DFT results

formula & symmetry & theory & result \\
\hline
Pb$_2$Br$_3$Cl & C2/m & r2SCAN+rVV10 & average net Bader charge per Pb atom 1.25 e; average net Bader charge per Br atom -0.60 e; average net Bader charge per Cl atom -0.70 e \\
Yb2O2Se & P-3m1 & r2SCAN & average net Bader charge per Yb atom 2.00 e; average net Bader charge per O atom -1.40 e; average net Bader charge per Se atom -1.20 e \\
RuAl$_{14}$ & P4$_2$/mnm & r2SCAN & average net Bader charge per Ru atom -3.94 e; average net Bader charge per Al atom 0.28 e \\
Ba3Pt8Ag & R3m & r2SCAN & average net Bader charge per Ba atom 1.26 e; average net Bader charge per Pt atom -0.50 e; average net Bader charge per Ag atom 0.25 e \\